Ba3 O9 Sc4 (R-3, No. 148), n-type carriers by r2SCAN with spin–orbit coupling -> Seebeck coefficient at 300 K (doping 1e+18 per cm³) -700 μV/K, Seebeck coefficient at 300 K (doping 1e+19 per cm³) -502 μV/K, Seebeck coefficient at 300 K (doping 1e+20 per cm³) -306 μV/K, Seebeck coefficient at 300 K (doping 1e+21 per cm³) -123 μV/K
DyAsS (Pnma), electrons by hybrid DFT (HSE06) -> Seebeck coefficient at 300 K (doping 1e+18 per cm³) -99 μV/K, Seebeck coefficient at 300 K (doping 1e+19 per cm³) -159 μV/K, Seebeck coefficient at 300 K (doping 1e+20 per cm³) -78 μV/K, Seebeck coefficient at 300 K (doping 1e+21 per cm³) -22 μV/K
Sn2Ta2O7 (Fd-3m), electrons by HSE06 with spin–orbit coupling -> Seebeck coefficient at 300 K (doping 1e+18 per cm³) -659 μV/K, Seebeck coefficient at 300 K (doping 1e+19 per cm³) -461 μV/K, Seebeck coefficient at 300 K (doping 1e+20 per cm³) -271 μV/K, Seebeck coefficient at 300 K (doping 1e+21 per cm³) -108 μV/K
Au1 N1 Sr2 (Cmcm, No. 63), n-type carriers by HSE06 with spin–orbit coupling -> Seebeck coefficient at 300 K (doping 1e+18 per cm³) -20 μV/K, Seebeck coefficient at 300 K (doping 1e+19 per cm³) -100 μV/K, Seebeck coefficient at 300 K (doping 1e+20 per cm³) -132 μV/K, Seebeck coefficient at 300 K (doping 1e+21 per cm³) -8 μV/K